DFT results

Formula, Symmetry, System, Method, Result
ordered Sr0.5Ca0.5SiO3, Fm-3m, spin-restricted, r2SCAN, elastic shear modulus 167 GPa; Young's modulus E 406 GPa
K2BiTaO6, R-3m, "gap: HSE06, wavelength: 589, thickness: 500", "an independent-particle absorption spectrum (r2SCAN, shifted to HSE06's gap)", computed absorption onset relative to the band gap 0.60 eV; spread in the absorption edge across light polarizations 0.29 eV; linear absorption coefficient at a wavelength of 589 nm 5.59 per μm; maximum theoretical power conversion efficiency (PCE) of a solar absorber layer 500 nm thick 19.4 %; refractive index n (λ = 589 nm) 2.45; optical birefringence at 589 nm 0.145
Pa2Ru2In intermetallic, P4/mbm, -, r2SCAN, density 12.56 g/cc; energy relative to the most stable decomposition products 26 meV/atom; cohesion energy 6.09 eV per atom; DOS(E_F) 0.85 per eV per atom
Na2TiGe2O7, P-1, -, r2SCAN, magnetic moment per atom 0.00 μB per atom